formula & system & functional & remark & isotropic ¹³C hyperfine coupling a [MHz] & axial ¹³C hyperfine coupling b (A∥ = a + 2b) [MHz] & net spin on the atom (in its Voronoi cell) [electrons] \\
\hline
3C-carborundum & interstitial hydrogen atom, 3C polytype, charge 0, spin 1/2, about Cs symmetry, nucleus: C with 4 Si at 1.89 Å, 6.11 Å from the atom with the most spin, mean of 3 alike & PBEsol on HSE06 geometries & this charge is never the stable one; the cell is far too small for this state & 14.1 & 0.02 & 0.002 \\